At the ωB97M-V//ωB97X-D3(BJ) level, gaseous Al(OH)3 (name: trihydroxoaluminium) shows a change in the cation's energy on relaxing from the neutral's geometry of -0.87 eV. At the ωB97M-V//ωB97X-D3(BJ) level, gaseous PdO(OH) (name: hydroxooxopalladium) (remark: spin-contaminated) shows a change in the cation's energy on relaxing from the neutral's geometry of -0.07 eV. At the ωB97M-V//ωB97X-D3(BJ) level, gaseous SnI2 (name: tin diiodide) shows a change in the cation's energy on relaxing from the neutral's geometry (the cation is rearranged) of -0.31 eV and a change in the anion's energy on relaxing from the neutral's geometry of -0.27 eV. According to ωB97M-V//ωB97X-D3(BJ), gaseous Bi(NMe2) (name: (dimethylamido)bismuth) (remark: a ground state's spin is unsure; spin-contaminated) has a change in the cation's energy on relaxing from the neutral's geometry of -0.23 eV.